First-principles data

Compound, Symmetry, Theory, Hill-averaged shear modulus GH [GPa], Modulus of elasticity (Hill average) [GPa], Elastic stiffness coefficient c11 [GPa], Elastic stiffness coefficient c12 [GPa], Elastic stiffness coefficient c13 [GPa], Elastic stiffness coefficient c33 [GPa]
PbGe4Se3Te2, R3m, PET-OMAD-S (machine-learned potential), 11.54, 31.52, 84.27, 22.38, 28.25, 42.02